Simulation summary

At the r2SCAN meta-GGA level, the (010) surface plane of ZnP$_2$ (zinc diphosphide) (Imm2) shows a surface energy of 0.59 J/m².

According to r2SCAN+rVV10, the (210) BiK$_3$Te$_3$ surface (P2$_1$3) has a surface energy of 0.33 J/m².